PET-OMat-S (machine-learned potential) run on Cr2CGe MAX phase, H_i (q = 0) defect, 32-atom cell, from the pure elements finished: formation enthalpy = 1.2 eV
PBE+D3(BJ) run on SnGe2Si3N8 [Pm], v_Si (q = 0) defect (site 3 of 3), 28-atom cell, from the pure elements (remark: doubtful: it includes the strain energy of another functional's geometry) finished: formation enthalpy = 10.5 eV
MACE-MPA-0 (machine-learned potential) run on TaWC2 [Pmm2], v_C (q = 0) defect (next to 4 Ta and 2 W), 32-atom cell, from the pure elements finished: formation enthalpy = 1.4 eV
MACE-MPA-0 (machine-learned potential) run on Ba3HfNb2O9 [P4/mmm], v_Ba (q = 0) defect (site 2 of 2), 30-atom cell, from the pure elements finished: formation enthalpy = 2.7 eV